DFT results

Compound	Method	Remark	Adsorption energy from the free atom, once it has entered or rearranged the surface [eV]
single Ti adatom on bare C54-TiSi2(001)	r²SCAN+rVV10	this method missed its lab check on metal adatoms; probably depends on the cell's size; the thin slab distorts; the surface is metastable, as it has a lower form; one such structure, met by chance	-7.204
a single Ge adatom on Si(111), with one Cl on each top Si atom	r²SCAN+rVV10	not checked against measurements; one such structure, met by chance	-2.492